First-principles data

Q: What does r²SCAN give for Co2BiSbO6 (R-3)?
A: The formation energy per atom is -1.3 eV/atom.

Q: What does PET-OMat-S (machine-learned potential) give for GdAg2In (P4/mmm) (P4/mmm configuration, 67% heteroatomic pairs)?
A: The Hill shear modulus is 13.44 GPa, the E_Hill is 37.40 GPa, the Γ-point frequency of the computational cell's topmost phonon branch is 129.5 cm^-1, the energy per atom referenced to the Fm-3m atomic arrangement is 137.5 meV atom⁻¹ and the polycrystalline Poisson's ratio ν (Hill average) is 0.392.

Task: estimate the AM05 result for RbNaBa2P2 (P-4m2).
Answer: Debye temperature derived from elastic moduli 174.5 K

Q: What does BLYP give for Na2FeBr4 (Cmmm) (++− spin pattern)?
A: The magnetization M is 0.2 μB per atom.

Q: What does PET-OMat-S (machine-learned potential) give for InPSTe2 (Imm2) (remark: doubtful: it relaxed to a cell whose proportions differ from the given one's by over 8%)?
A: The V/N is 31 Å³/atom.

Task: estimate the BLYP result for HgGa4As4Se (R3m) (remark: doubtful: it includes the strain energy of another functional's geometry).
Answer: formation energy per atom -0.4 eV/atom

Task: estimate the GGA-PBEsol result for Pd4In3Sb (Cmmm).
Answer: formation energy per atom -0.3 eV/atom

Task: estimate the GGA-PBEsol result for CaMgAg2Al2 (P-3m1).
Answer: density of states within about 0.2 eV of the Fermi energy 0.425 states/eV per atom

Task: estimate the PBE0@PBE result for Ta2MoO8 (Cmm2).
Answer: theoretical bandgap energy 3.6 eV

Task: estimate the PET-OMAD-S (machine-learned potential) result for RuZr5N5 (C2/m).
Answer: lowest zone-centre optic mode frequency (negative when imaginary) -33.82 cm^-1

Task: estimate the GLLB-SC result for AgHS (Pmc21).
Answer: effective mass of electrons 0.31 mₑ

Task: estimate the HSE06 result for ScAgSe2 (P212121).
Answer: theoretical E_g^dir 1.733 eV and relative energy vs. the P3m1 polymorph 8.51 meV atom⁻¹